compound	system	theory	remark	Bader charge of the reacting La atom at the transition state [e]	Bader charge of the reacting F atom at the transition state [e]	Bader charge of the reacting Si atom at the transition state [e]	Bader charge of the reacting Cl atom at the transition state [e]
LaF3(0001) slab	ligand transfer F* + SiF2Cl2 → Cl* + SiF3Cl, which hands Cl to a top La atom (originally bonded to 9 F), 1.33 nm² cell	r²SCAN+rVV10	other bonds change too	2.37	-0.88	3.26	-0.73